Computed values

Crystal & Space group & Theory & PDOS(EF) of strontium 4d orbitals per eV per atom of Sr & PDOS(EF) of rhodium 4d orbitals per eV per atom of Rh & PDOS(EF) of antimony 5s orbitals per eV per atom of Sb & PDOS(EF) of antimony 5p orbitals per eV per atom of Sb \\
\hline
Sr2MgRh4Sb3 & #115 & r2SCAN & 0.51 & 0.71 & 0.033 & 0.61 \\